Calculated properties

## orthorhombic Cd3MgSe4 (Amm2), under uniaxial strain of +3% in the [100] direction
MACE-MPA-0+D3(BJ) (machine-learned potential) results
V/N: 28 Å^3/atom